Mg2Y3 (P4/mmm, No. 123), at 6 GPa; optB88-vdW; density of states N(E) averaged over approximately E_F ± 0.2 eV: 1.144 states/eV per atom
cubic perovskite lanthanum ferrite; PBEsol; density of states N(E) averaged over approximately E_F ± 0.2 eV: 0.497 states/eV per atom; spin polarization near E_F: -64.48 %; largest atomic spin magnetic moment: 2.417 Bohr magnetons [lab value: LaFeO3 (Pnma): ordered moment = 4.6 μB (for Fe)]